3-hexyne adsorbed on amorphous SiO2 with 4.1 F per nm², coverage 0.69 per nm², intact by r2SCAN+rVV10 (remark: one small patch, and a learned potential made the glass; the surface is metastable, as it has a lower form) => shortest nonbonded H···F distance between adsorbate H and surface F 2.40 angstrom